| Compound | Space group | System | Method | Remark | Result |
|---|---|---|---|---|---|
| LiPtCu | Imma, orthorhombic | - | LDA | - | DOS near EF (about ±0.2 eV) 0.381 states/eV per atom |
| ordered PdGe0.5Si0.5 | Pmc21, orthorhombic | -1% uniaxial strain parallel to [001] | GGA-PBEsol | - | a-axis length 3.538 Å; cell parameter along the b axis 6.153 Å; cell parameter along the c axis 5.564 Å; ρ_calc 8.597 g cm⁻³; mean NN distance 2.446 Å; minimum distance from Pd to its nearest neighbors 2.413 Å |
| MnSb2F8 | P21/c, monoclinic | - | PBE+U | - | atomic volume 18 Å³ per atom |
| In5GaNAs5 | P3m1 | - | HSEsol | - | theoretical bandgap 0.0 eV |
| In7P4As2Sb | Cm, monoclinic | - | SevenNet-l3i5 (machine-learned potential) | - | bulk modulus K 50 GPa |
| CdHgZnSe3 | Imm2, orthorhombic | - | PW91 | doubtful: it includes the strain energy of another functional's geometry | enthalpy of formation -0.5 eV/atom |
| NaSn3 | Pm-3m, cubic | - | LDA | doubtful | DOS near EF (about ±0.2 eV) 0.422 states/eV per atom; average electron speed at the Fermi level 7.245 10⁵ m/s |
| KBiHf2O6 | I-42m, tetragonal | - | r2SCAN+rVV10 | - | atomic volume 13 Å³ per atom |
| Zn6STe5 | P-4m2, tetragonal | - | r²SCAN | - | theoretical minimum direct energy gap 1.650 eV |
| Sb4Se5S | - | sheet, +0.8% uniaxial strain in its plane, at right angles to a shortest lattice vector | PET-OMat-S (machine-learned potential) | - | energy relative to the unstrained structure 0.110 meV atom⁻¹; in-plane uniaxial stress (+ tensile, − compressive) 0.118 N/m |
| Al2InGaTeSe3 | - | 2D slab, isotropic in-plane strain of +2% | LDA | doubtful | electron affinity 4.3 eV |
| Sc2BN3 | C2/m, monoclinic | - | PET-OMat-S (machine-learned potential) | - | atomic volume 11 Å³ per atom |